DFT (r2SCAN) predicts that Na2CdSiSe4 (I-42m) has an a-axis lattice constant of 7.564 angstrom, a lattice parameter c of 6.707 angstrom, a theoretical density of 4.347 g/cm^3 and an average nearest-neighbor distance of 2.553 angstrom. DFT (PBEsol) predicts that Na3ScO3 (Pm-3m) (remark: without LO-TO splitting) has a maximum zone-center phonon frequency (no LO-TO splitting) of 457 cm-1. DFT (r2SCAN) predicts that ordered Sc0.2Al0.4Ga0.4N (R3m) has an average volume per atom of 11.6 Å^3/atom. PET-MAD-S 1.6 (machine-learned potential) predicts that Ta2Pd3Ru3Si4 (I4/mmm) has a polycrystalline transverse sound velocity of 2.560 km/s and a Debye characteristic temperature from elastic data of 356.8 K. DFT (LDA) predicts that CsNa2BN2 (I4/mmm) (remark: doubtful) has a mh* (harmonic average over directions) of 2.776 m0. hybrid DFT (HSE06) gives NiCd (Pnma) a lowest zone-center optical phonon frequency (negative if imaginary) of 50.63 cm-1. HISS gives Sr2AuO4 (I4/mmm) a bulk modulus of 132 GPa. MACE-MPA-0+D3(BJ) (machine-learned potential) predicts that BiSb3P4O4 (P1) has an average volume per atom of 20.2 Å^3/atom. hybrid DFT (HSE06) predicts that Mg2CdHg4S7 (R3m) (+1.5% biaxial strain in the (0001) plane) has an a-axis lattice constant of 4.201 angstrom, a lattice parameter c of 69.74 angstrom, a theoretical density of 5.552 g/cm^3, an average nearest-neighbor distance of 2.526 angstrom, a shortest center-to-vertex distance in the Cd coordination polyhedron of 2.558 angstrom and a maximum distance from Cd to its first-shell neighbors of 2.562 angstrom. PET-OMat-S (machine-learned potential) gives LaNiGe2Sn (I4mm) a bulk modulus of 79 GPa. DFT (PBEsol) predicts that ordered Zr0.5Ti0.5NbN2 (Pmm2) has a bulk modulus of 304 GPa. hybrid DFT (HSE06) gives K3ScCl6 (R-3) ([0001] axis strained uniaxially by +0.8%) a strain averaged over the two transverse directions of -0.185 %.